Computed values

PBEsol ΔSCF on r²SCAN+rVV10 geometries gives a Hf atom (in HHfI2S; bonded to S and 2 I, and to 2 O of the surface) of the adsorbed product of the step O-HfI3* + H2S → O-HfI2(SH)* + HI (earlier: HfI4 binds at O-H and loses I as HI) on α-cristobalite SiO2(101) with 4.9 single silanols per nm² (coverage 0.61 per nm²) (remark: not checked against measurements; the product may have lower forms; less sure for a transition metal in a compound) a core-level Hf 4f7/2 binding-energy shift (relative to Hf bonded to 4 I in gaseous HfI4) of -0.59 eV.
HSE06 ΔSCF on r²SCAN+rVV10 geometries predicts that a surface Hf atom (bonded to 6 O, and to O of the adsorbate; 1.1 Å below the adsorbate-free surface's top heavy atom) beside the adsorbed product of the step O-H* + MoO2Cl2 → O-MoO2Cl* + HCl on hydroxylated monoclinic HfO2(001), with 7.6 bridging OH per nm² (coverage 0.95 per nm²) (remark: its lab check passed, but had no case like this; the product may have lower forms; less sure for a transition metal in a compound) has a core-level Hf 4f7/2 binding-energy shift (relative to the substrate's own line) of -0.14 eV.
PBEsol ΔSCF on r²SCAN+rVV10 geometries predicts that a Hf atom (bonded to 4 N, and to Ni of the surface) of intact adsorbed Hf(NMe2)4 on clean NiAl(110) (at a coverage of 1.08/nm²) (remark: not checked against measurements; less sure for a transition metal in a compound) has a core-level Hf 4f7/2 binding-energy shift (relative to Hf bonded to 4 N in gaseous Hf(NMe2)4, after adding the adsorbate-free surface's work function) of 0.19 eV.